Au(Mg) in MgCdSnSiO6 in No. 146 (1 in every 4 substituted) was studied in DFT-LDA (remark: doubtful: it includes the strain energy of another functional's geometry), where its substitution energy equals 8.23 eV. Within r2SCAN meta-GGA, a two-dimensional (2D) nanosheet of ordered BiBr0.5Cl2.5 (remark: doubtful) is found to have an ionization potential of 7.96 eV. A sheet of Ge4TeSe3 was studied in DFT (PBE) (remark: doubtful), where its mean electron mass equals 0.26 electron masses. the delafossite YCuO2 (11-20) surface in No. 166 (t_film = 5.3 Å) was studied in DFT (PBEsol), where its ionization potential equals 3.50 eV. Within rSCAN, NbRuAl2 in I-4m2 is found to have a density of states within about 0.2 eV of the Fermi level of 0.474 states/eV per atom and a mean Fermi velocity of 4.144 10⁵ m/s. Sb substituting for W in a sheet of WSeTe (1 in 12) was studied in PW91, where its largest spin moment on one atom equals 0.104 μB. Within DFT (PBEsol), v(Nb)^{0} in TiNbRu2 in No. 225 (32-atom supercell) is found to have a density of states within about 0.4 eV of the Fermi level of 0.523 states/eV per atom. Within GLLB-SC, Bi3SbTe6 in Pm is found to have a hole mass (harmonic mean over directions) of 0.176 m_e. Within mBJ, v(Ti)^{0} in rutile TiO2 (24-atom supercell) is found to have a net spin moment of the cell of 4 μB and a largest spin moment on one atom of 1.044 μB. Within SevenNet-0 (machine-learned potential), Nb2W3 in No. 12 is found to have a bulk modulus of 238 GPa. Within DFT (PBEsol), Mn(Cr) in CuCrO2 in No. 12 (1 in every 8 substituted) is found to have a net spin moment of the cell of 1 μB and a largest spin moment on one atom of 3.557 μB. Within MACE-MPA-0 (machine-learned potential), Mg3ZnSn2O8 in R-3m is found to have a transverse speed of sound in a polycrystal of 3.533 km/s and an elastic Debye temperature of 518.4 K. Within DFT-LDA, the ordered Si0.5Ge0.25Sn0.25 (1 0 0) surface in No. 51 (H-terminated 8.0 Å slab) is found to have an ionization potential of 4.49 eV. Within DFT-LDA, a sheet of MoReS4 in Pm (2 layers) is found to have a density of states within about 0.2 eV of the Fermi level of 0.488 states/eV per atom. Within PBE+D3(BJ), InGaSe2 in P1 (remark: doubtful: the cell and its end members may not have kept one structure) is found to have an energy of mixing from InSe and GaSe in the C2/m structure of 6.601 meV/atom. A (0001)-oriented slab of Ti (thickness ≈ 12 Å, Zr substituted for the outermost Ti) was studied in AM05, where its work function equals 2.82 eV. the polar orthorhombic ZrO2 (1 0 0) surface (t_film = 10.5 Å) was studied in DFT (PBE), where its ionization potential equals 7.14 eV. In5GaN6 in No. 156 was studied in DFT (PBEsol), where its lattice constant a equals 3.477 Å and its lattice constant c equals 16.95 Å. Within DFT (PBEsol), the (010) surface of Ga4AsSb3 in Cm (6.4 Å film) is found to have a surface energy of 0.59 J/m². Within DFT (PBE), the (11-20) surface of Al3PAs2 in P3m1 (4.0 Å film) is found to have a surface energy of 0.60 J/m². the rock-salt LiCl (0 0 1) surface (t_film = 15.4 Å) was studied in HSE06@PBE, where its electron affinity equals 0.90 eV. Within DFT (PBEsol), Au(Zn) in NaZnSb in No. 129 (1 in every 8 substituted) is found to have a density of states within about 0.4 eV of the Fermi level of 0.173 states/eV per atom. NiCu3 in No. 166 was studied in MACE-MPA-0 (machine-learned potential), where its volume equals 11.7 Å³ per atom. Within DFT (PBEsol), PtPdSi in No. 119 is found to have a bulk modulus of 208 GPa. Within LAK, a neutral Ge vacancy in GeSi2N4 in Cc (28-atom cell) is found to have a net spin moment of the cell of 4 μB and a largest spin moment on one atom of 0.564 μB. V(Te)^{0} in a sheet of GaTe (in-plane biaxial strain ε = +2.4%, 36-atom cell, Te-rich limit) was studied in DFT (PBE), where its defect formation energy equals 2.69 eV. Within DFT (PBE), the LaRu2Si2 (1 0 0) surface in No. 139 (t_film = 8.4 Å) (remark: doubtful: it includes the strain energy of another functional's geometry) is found to have a surface energy of 1.96 J/m². the TiSi (0 1 0) surface in No. 65 (t_film = 16.7 Å) was studied in DFT (PBE), where its mean distance to the nearest neighbour equals 2.641 Å, its distance between the film's outermost nuclei equals 14.70 Å and its shortest distance between two atoms equals 2.640 Å. Within r2SCAN meta-GGA, hexagonal MoP is found to have a density of states within about 0.2 eV of the Fermi level of 0.359 states/eV per atom and a mean Fermi velocity of 6.560 10⁵ m/s. Within DFT (PBEsol), NiAs-type AuSn is found to have a lattice constant a of 4.336 Å and a lattice constant c of 5.539 Å. As measured, AuSn (P63/mmc) has a = 4.323, c = 5.523 Å (NiAs (B8) type, powder, X-ray diffraction). Within RPBE, the ordered Ga0.5Al0.5P (11-20) surface in No. 160 (t_film = 3.9 Å) is found to have an ionization potential of 5.67 eV. Na2LiNi3O6 in P-1 was studied in DFT (PBEsol), where its density of states within about 0.4 eV of the Fermi level equals 0.346 states/eV per atom, its spin polarisation near the Fermi level equals 71.73 % and its largest spin moment on one atom equals 0.735 μB.